Simulation summary

When an O_i center in wurtzite aluminium nitride (charge -1, spin 1/2, about Cs symmetry, nucleus: Al with 4 N at 1.84 to 1.89 Å, 3.68 Å from the atom with the most spin, mean of 2 alike) is calculated with HSE06 hybrid DFT (remark: this charge is never the stable one; the isotropic part lacks core polarization), the smallest-magnitude principal component of A(²⁷Al) is 0.13 MHz, the principal ²⁷Al hyperfine coupling of second-largest magnitude is 0.70 MHz and the largest-magnitude principal value of the ²⁷Al hyperfine tensor is 3.55 MHz.

We ran HSE06 hybrid DFT on a W_i center in α-aluminum(III) oxide (space group R-3c) (charge +1, spin 1/2, about Ci symmetry, nucleus: Al with 6 O at 1.79 to 2.22 Å and 1 W at 2.28 Å, 2.28 Å from the atom with the most spin, mean of 2 alike) (remark: the isotropic part lacks core polarization) and found that its smallest-magnitude principal component of A(²⁷Al) is -24.0 MHz, its principal ²⁷Al hyperfine coupling of second-largest magnitude is -25.8 MHz and its largest-magnitude principal value of the ²⁷Al hyperfine tensor is -26.5 MHz.

We ran HSE06 hybrid DFT on Al_Si-As_Si in α-quartz silicon(IV) oxide (charge +1, spin 1/2, about C1 symmetry, nucleus: Al with 4 O at 1.68 to 1.81 Å, part of the defect, 1.81 Å from the atom with the most spin) (remark: HSE06, which gave the structure, may spread the hole too far; the isotropic part lacks core polarization) and found that its smallest-magnitude principal component of A(²⁷Al) is -24.7 MHz, its principal ²⁷Al hyperfine coupling of second-largest magnitude is -26.8 MHz and its largest-magnitude principal value of the ²⁷Al hyperfine tensor is -27.5 MHz.